Simulation summary

When Ta-doped WS2 (10^19.5 cm⁻³) grown at 900 °C with an anion share of 0 is calculated with VASP (PBEsol with hybrid band edges), the log10 of the hole concentration in cm⁻³ is 18.14 and the supersaturation Δμ is -0.615 eV. When rhombohedral ThScN2 [R-3m, no. 166] is calculated with r2SCAN meta-GGA, the atomic volume is 14.4 Å3/atom. When hexagonal SnIrZr [P-62m, no. 189] is calculated with r2SCAN meta-GGA, the magnetization M is 0.00 Bohr magnetons per atom. We ran r2SCAN+D4 on Te4O9 [R-3] and found that its magnetization M is 0.00 Bohr magnetons per atom.